First-principles data

formula; space group; system; theory; remark; result; experimental value
TiWTaC3; P3m1; -1.5% biaxial strain in the (0001) plane; r2SCAN; -; N(E) within ~0.2 eV of EF 0.330 states/eV per atom; -
LaScFe4; No. 216; -; PBEsol; -; "N(E) within ~0.2 eV of EF 1.098 states/eV per atom; DOS spin polarization near EF -23.42 %; highest spin moment of any atom 1.898 μB"; -
ReTe2; -; sheet; PW91; -; N(E) within ~0.2 eV of EF 0.703 states/eV per atom; -
SnIn2Te4; -; sheet; WC; -; N(E) within ~0.2 eV of EF 0.256 states/eV per atom; -
Ta2Zr3CN4; Amm2; -; revPBE; -; N(E) within ~0.2 eV of EF 0.457 states/eV per atom; -
ordered W0.25Mo0.75N; No. 10; -; r2SCAN; -; N(E) within ~0.2 eV of EF 0.422 states/eV per atom; -
Ta2NbP3; P-6m2; -; LDA; -; N(E) within ~0.2 eV of EF 0.179 states/eV per atom; -
Hg3SeTe2; No. 164; -; r2SCAN; doubtful; N(E) within ~0.2 eV of EF 0.491 states/eV per atom; -
austenite (Fe); -; -; WC; not the ground state; "N(E) within ~0.2 eV of EF 1.781 states/eV per atom; average Fermi velocity 3.481 10⁵ m/s; highest spin moment of any atom 0.000 μB"; ordered moment 0.7 μB (fcc, for Fe, metastable fcc phase)
Ta2O4Te; No. 12; at a pressure of 6 GPa; PBEsol; doubtful; N(E) within ~0.2 eV of EF 0.118 states/eV per atom; -
FeCo7; No. 69; -1% (010) biaxial strain; PBE; -; "N(E) within ~0.2 eV of EF 1.059 states/eV per atom; DOS spin polarization near EF -71.79 %; highest spin moment of any atom 2.652 μB; elastic strain energy 1.898 meV/atom; ⟨σ∥⟩ (tension positive) -2.539 GPa"; -
Hf5CN4; No. 166; -; r2SCAN; -; N(E) within ~0.2 eV of EF 0.265 states/eV per atom; -